DFT results

PBEsol ΔSCF on r2SCAN+rVV10 geometries gives an N atom (bonded to 2 C and Al, and to Ru of the surface; one of 2 alike) of intact adsorbed Al(NMe2)3 on clean RuAl(110) surface (1.00 nm⁻² coverage) (remark: its lab check passed, but had no case like this) a N 1s BE (vs. EF, one-point calibration to experiment) of 398.77 eV.

r2SCAN meta-GGA predicts that an O atom (bonded to 1 In, 1 Ga and 2 Zn; 2.90 Å from the defect) at an O vacancy holding two H (charge 0; as two H on metals; the missing O was bonded to 4 In; nearest metals In at 2.1 Å, In at 2.2 Å, In at 2.6 Å, In at 2.6 Å and In at 3.3 Å) in amorphous mixed oxide of indium, gallium and zinc in the atomic proportions 4:2:3 (remark: not checked against measurements; a learned potential made the glass; with the core hole its sign may differ) has an initial-state O 1s core-level binding energy shift relative to the O average in the defect-free film of -0.04 eV and a defect-induced initial-state shift in the O 1s binding energy of the same atom of 0.12 eV.